{"formula": "α-cristobalite SiO2(101) with 4.9 single silanols per nm²", "case": "etch step (*CH2)SiF3 + HF(g) + NH3(g) → *CH3 + NH3(g) + SiF4(g) (HF breaking the last Si-C back bond, with NH3 as the proton's relay), 1.63 nm² cell", "xc": "rev-vdW-DF2//r2SCAN+rVV10", "remark": "r2SCAN+rVV10 missed its lab check on barriers; a barrierless path may exist; a higher saddle may lie on the way; the saddle covers only a later part of the step; the saddle covers only part of the step", "backward barrier from the surface-bound products [eV]": 1.47}